At the DFT (LDA) level, the point defect La_Y in Rh2Y (#227) (dopant: La, 25%) shows a N(E) within ~0.4 eV of EF of 0.718 states/eV per atom.
At the DFT (LDA) level, the point defect C_B in α-MoB2 (1 out of 16) shows a N(E) within ~0.4 eV of EF of 0.469 states/eV per atom.